Computed values

compound  case  method  remark  result
SiH3 adlayer on the Si-terminated WSi2(112) surface (tetragonal phase)  in-plane cell area 1.24 nm²  optB88-vdW//rev-vdW-DF2  not checked against measurements; at best metastable in rev-vdW-DF2  mean energy of formation per adsorbate from SiH4(g) and H2(g) at 0.8 per nm² -0.84 eV
layer of I adatoms on the Si-terminated (10-12) surface of NbSi2  in-plane cell area 1.53 nm²  RPBE//rev-vdW-DF2  not checked against measurements; the surface itself rearranges; at best metastable in rev-vdW-DF2  average formation energy per adsorbate at a coverage of 8.5 nm⁻², relative to gas-phase I2 -0.49 eV
adlayer of acac on Sc/Si-terminated ScSi(010) (axes c < a < b)  1.16 nm² cell, acac: acetylacetonate  optB88-vdW//rev-vdW-DF2  not checked against measurements; lies above a mixture of thinner and denser layers in rev-vdW-DF2  adlayer formation energy per adsorbate at 1.7 nm⁻², from CH4(g), H2O(g) and H2(g) 1.80 eV
adlayer of TaCp on Al-terminated Al3Ta(110)  in-plane cell area 1.86 nm²  RPBE//rev-vdW-DF2  not checked against measurements  adsorbate formation energy averaged over the layer, 0.5 nm⁻², with chemical potentials set by Ta(s), CH4(g) and H2(g) 5.99 eV; adsorbate formation energy averaged over the layer, 1.1 nm⁻², with chemical potentials set by Ta(s), CH4(g) and H2(g) 5.78 eV; adsorbate formation energy averaged over the layer, 2.7 nm⁻², with chemical potentials set by Ta(s), CH4(g) and H2(g) 6.09 eV; adsorbate formation energy averaged over the layer, 4.3 nm⁻², with chemical potentials set by Ta(s), CH4(g) and H2(g) 6.86 eV
amidinate adlayer of MeC(NMe)2 on CoAl(110) terminated by both Al and Co  1.6 nm² cell, Me-amd: N,N'-dimethylacetamidinate  RPBE//rev-vdW-DF2  not checked against measurements; the program warned about an electronic state  adlayer formation energy per adsorbate at 1.3 nm⁻², from CH4(g), NH3(g) and H2(g) 4.97 eV
an adlayer of atomic F on Ni/Si-terminated NiSi(111)  1.16 nm² cell  rev-vdW-DF2  not checked against measurements; the surface itself rearranges; at best metastable in rev-vdW-DF2; may be far too high, as forms that rebuild the surface were set aside  average formation energy per adsorbate at a coverage of 14.7 nm⁻², relative to gas-phase F2 -3.60 eV
an adlayer of atomic P on Ni(111)  0.85 nm² cell  optB88-vdW//rev-vdW-DF2  not checked against measurements  mean energy of formation per adsorbate from PH3(g) and H2(g) at 1.2 per nm² -1.59 eV; mean energy of formation per adsorbate from PH3(g) and H2(g) at 4.7 per nm² -1.57 eV; mean energy of formation per adsorbate from PH3(g) and H2(g) at 7.1 per nm² -1.46 eV; mean energy of formation per adsorbate from PH3(g) and H2(g) at 9.4 per nm² -1.31 eV; mean energy of formation per adsorbate from PH3(g) and H2(g) at 11.8 per nm² -1.17 eV; mean energy of formation per adsorbate from PH3(g) and H2(g) at 14.2 per nm² -0.99 eV
an adlayer of SiH on Ir(111)  1.03 nm² cell  optB88-vdW//rev-vdW-DF2  -  mean energy of formation per adsorbate from SiH4(g) and H2(g) at 1.0 per nm² -1.98 eV; mean energy of formation per adsorbate from SiH4(g) and H2(g) at 3.9 per nm² -1.89 eV; mean energy of formation per adsorbate from SiH4(g) and H2(g) at 5.8 per nm² -1.80 eV; mean energy of formation per adsorbate from SiH4(g) and H2(g) at 7.8 per nm² -1.71 eV; mean energy of formation per adsorbate from SiH4(g) and H2(g) at 9.7 per nm² -1.50 eV; mean energy of formation per adsorbate from SiH4(g) and H2(g) at 10.7 per nm² -1.36 eV
molybdenum (111) surface with adsorbed HCOO  in-plane cell area 1.2 nm²  optB88-vdW//rev-vdW-DF2  the surface itself rearranges; at best metastable in rev-vdW-DF2; a forced packing, past saturation  adlayer formation energy per adsorbate at 13.3 nm⁻², from H2O(g), CH4(g) and H2(g) 1.29 eV
EtCp/Ru(10-11)  in-plane cell area 1.59 nm²  optB88-vdW//rev-vdW-DF2  not checked against measurements; a forced packing, past saturation  mean energy of formation per adsorbate from CH4(g) and H2(g) at 4.4 per nm² 6.53 eV
an adlayer of (CH3)3CN on Si-terminated Mo5Si3(110)  1.68 nm² cell  optB88-vdW//rev-vdW-DF2  not checked against measurements; the surface itself rearranges; a forced packing, past saturation  adlayer formation energy per adsorbate at 4.8 nm⁻², from CH4(g), NH3(g) and H2(g) 2.54 eV
rhodium (211) surface with adsorbed SiCl  in-plane cell area 1.07 nm²  RPBE//rev-vdW-DF2  -  adlayer formation energy per adsorbate at 0.9 nm⁻², from SiH4(g), HCl(g) and H2(g) -2.98 eV; adlayer formation energy per adsorbate at 2.8 nm⁻², from SiH4(g), HCl(g) and H2(g) -2.95 eV; adlayer formation energy per adsorbate at 3.7 nm⁻², from SiH4(g), HCl(g) and H2(g) -2.77 eV; adlayer formation energy per adsorbate at 5.6 nm⁻², from SiH4(g), HCl(g) and H2(g) -2.52 eV; adlayer formation energy per adsorbate at 7.5 nm⁻², from SiH4(g), HCl(g) and H2(g) -2.33 eV; adlayer formation energy per adsorbate at 9.4 nm⁻², from SiH4(g), HCl(g) and H2(g) -2.03 eV